r2SCAN run on Al1 Sb3 Ti2 (P4̄m2) finished: bulk modulus = 98 GPa
r2SCAN run on AgRuF7 (P21/c) finished: bulk modulus = 17 GPa
r2SCAN run on Ba1 Ca1 In2 Pd4 (P6̄m2) finished: bulk modulus = 53 GPa
r2SCAN+rVV10 run on P1 Si3 Te4 Y8 (R3̄m) finished: bulk modulus = 70 GPa
r2SCAN run on Ba6PdPtIn (P312) finished: bulk modulus = 18 GPa
r2SCAN run on Co1 Cu1 Sb2 (P3̄m1) finished: bulk modulus = 105 GPa
r2SCAN run on TcO2 (P21/c) finished: bulk modulus = 207 GPa
r2SCAN run on Ca2Ga2Si (C2/m) finished: bulk modulus = 53 GPa
r2SCAN+rVV10 run on CrSbSe₃ (chromium antimony triselenide) (P2₁/m) finished: bulk modulus = 36 GPa
r2SCAN run on Mo3 S4 (P1̄) finished: bulk modulus = 126 GPa
r2SCAN run on Ba1 Cu2 La1 Si2 (P3̄m1) finished: bulk modulus = 67 GPa
r2SCAN run on Ir1 Mg1 Ni1 Sc1 (F4̄3m) finished: bulk modulus = 133 GPa